Computed values

1. Ru substituting for Al at the Σ3 (111)[1-10] symmetric tilt grain boundary in IrAl with the CsCl structure, areal solute density 1/0.62 nm⁻²: RPBE (remark: not checked against measurements) segregation energy from a substitutional site in bulk IrAl (negative if bound) (most stable site) -1.26 eV